Simulation summary

We ran rev-vdW-DF2 on Pb5SeTe4 (I4/mmm) and found that its volume is 35 Å³/atom.
When AsIn4N3 (P-43m) is calculated with PBE, the volume is 19 Å³/atom.
We ran SevenNet-l3i5 (machine-learned potential) on Ge3N8Si3 (C2) (+1% biaxial strain in the (010) plane) and found that its strain energy E_s is 1.998 meV per atom and its avg. in-plane stress (+ = tension) is 3.009 GPa.
When O2Sn (P42/nmc) is calculated with PBE, the lowest q = 0 optical phonon frequency ν_opt (minus sign if imaginary) is 94.09 cm⁻¹.